{"compound": "intermetallic Re3CuZn4", "space_group": "Im-3m", "method": "PET-OMat-S (machine-learned potential)", "heat of formation [eV/atom]": 0.4}
{"compound": "Hg2STe", "space_group": "P3m1", "method": "PBE+D3", "remark": "doubtful: it includes the strain energy of another functional's geometry", "heat of formation [eV/atom]": -0.1}
{"compound": "HfZrAlN3", "space_group": "P3m1", "method": "LDA", "heat of formation [eV/atom]": -1.9}
{"compound": "Pb2SSe", "space_group": "Fd-3m", "method": "MACE-MPA-0 (machine-learned potential)", "heat of formation [eV/atom]": -0.6}
{"compound": "palladium antimonide (PdSb)", "space_group": "P63/mmc", "system": "starting from the wurtzite structure", "method": "SCAN", "remark": "doubtful: it includes the strain energy of another functional's geometry", "heat of formation [eV/atom]": -0.2}
{"compound": "Zn4S3Se", "space_group": "P3m1", "method": "PBE", "heat of formation [eV/atom]": -0.8}
{"compound": "InAl4As3Sb2", "space_group": "R3m", "method": "PBE", "remark": "doubtful: it includes the strain energy of another functional's geometry", "heat of formation [eV/atom]": -0.3}
{"compound": "rhenium molybdenum selenide (ReMoSe4)", "system": "atomically thin sheet", "method": "PET-OMAD-S (machine-learned potential)", "heat of formation [eV/atom]": -0.4}
{"compound": "Sn2SSe", "space_group": "R-3m", "method": "PBE", "heat of formation [eV/atom]": -0.4}
{"compound": "tantalum aluminum carbide (Ta4Al3C6)", "space_group": "P63/mmc", "method": "r2SCAN", "remark": "doubtful: it includes the strain energy of another functional's geometry", "heat of formation [eV/atom]": -0.5}
{"compound": "nickel boride (Ni3B)", "space_group": "Pnma", "method": "PBEsol", "heat of formation [eV/atom]": -0.3, "observed": "formation enthalpy = -88.9 kJ/mol (orthorhombic, 298 K)"}
{"compound": "neodymium cobalt arsenide (NdCoAs)", "space_group": "Pnma", "method": "PBE", "heat of formation [eV/atom]": -0.8}